DFT results

Bi$_2$ClInO$_4$ (space group P4/mmm, no. 123) by r²SCAN → formation energy per atom -1.52 eV atom⁻¹
CuZr2NbSe6 (space group R-3) by r2SCAN+rVV10 → maximum local magnetic moment 0.67 Bohr magnetons, magnetisation μ$_{0M}$ 0.00 T, magnitude of the spin polarization at the Fermi level 0.0 %, E(lowest non-FM order) − E(FM) -22 meV per magnetic atom